Crystal & Space group & Case & Theory & Result \\
\hline
YPt$_2$Pd$_3$ & #12 & Ir atom occupying a Pt lattice site (Ir$_{Pt}$) (next to 6 Pd and 6 Pt), 1 in 12 & SG4 & DOS near E$_F$ (about ±0.4 eV) 0.867 states/eV per atom \\
MoCr$_7$ & #166 & vanadium atom occupying a Cr lattice site (site 3 of 3), 1 in 28 & r²SCAN+rVV10 & DOS near E$_F$ (about ±0.4 eV) 0.670 states/eV per atom \\
Ti$_2$AlC MAX phase & - & Cr atom occupying a Ti lattice site (Cr$_{Ti}$), 1 in 16 & HSE06 & DOS near E$_F$ (about ±0.4 eV) 0.283 states/eV per atom \\
Pt$_2$In$_3$ & #164 & Hf atom occupying an In lattice site (Hf$_{In}$) (6-fold site), 1 in 18 & r²SCAN+rVV10 & DOS near E$_F$ (about ±0.4 eV) 0.254 states/eV per atom \\
Ru$_3$Pd$_2$Ni$_3$Ge$_8$ & #6 & neutral Ru interstitial (Ru$_{i}$), 32-atom cell & PBEsol & DOS near E$_F$ (about ±0.4 eV) 0.384 states/eV per atom \\
Y4As3Sb & Cmmm & - & SCAN & DOS near E$_F$ (about ±0.4 eV) 0.104 states/eV per atom \\
Zr$_3$PdCu$_2$Al$_3$ & #157 & neutral Zr on the Cu site (Zr$_{Cu}$), 27-atom cell & optB88-vdW & DOS near E$_F$ (about ±0.4 eV) 0.630 states/eV per atom \\
VMnS$_4$ & #2 & - & BEEF-vdW & DOS near E$_F$ (about ±0.4 eV) 0.490 states/eV per atom; near-E$_F$ spin polarization 45.95 %; largest on-site spin moment 3.000 μ_B \\
GaAl$_6$P$_3$As$_4$ & #2 & - & r2SCAN & DOS near E$_F$ (about ±0.4 eV) 0.330 states/eV per atom \\
Sc$_5$Sb$_4$Bi & #71 & Sn atom occupying a Sb lattice site (Sn$_{Sb}$) (site 2 of 2), 25% Sn & MS-PBEl & DOS near E$_F$ (about ±0.4 eV) 0.323 states/eV per atom \\
Ti2SnN & P63/mmc & neutral Ti vacancy, 32-atom cell & AM05 & DOS near E$_F$ (about ±0.4 eV) 0.637 states/eV per atom \\
CaPdAu & #12 & neutral Au on the Ca site (Au$_{Ca}$), 36-atom cell & r2SCAN & DOS near E$_F$ (about ±0.4 eV) 0.330 states/eV per atom \\